Simulation summary

PBE0@PBE run on β-tin(IV) nitride finished: calculated smallest direct gap = 1.989 eV [observed: Sn3N4 (γ, spinel, Fd-3m): band gap 1.55 eV]
PBE run on orthorhombic BP₂N (space group Pmm2, #25) finished: volume = 10.7 Å³/atom
PBE run on CdIn2SiO6 (space group I4/m), on the lattice of MgIn2SiO6 finished: calculated band gap = 0.41 eV
PBE+U run on MnNiSiO4 (space group Pnma) finished: calculated gap between filled and empty bands at the mesh's k-points, which can be wider than the band gap (0 if under 0.1 eV) = 2.83 eV